First-principles data

Task: estimate the HSE06+D3 result for PtSnZrS₆ [P3m1] (+1% biaxial strain in the (0001) plane, other dimensions held).
Answer: theoretical E_gap 1.44 eV

Q: What does DFT-HSE06 give for ordered Cs₀.₅K₀.₅AlPb [P4mm] (on the lattice of CsKIn2Pb2)?
A: The theoretical E_gap is 0.00 eV.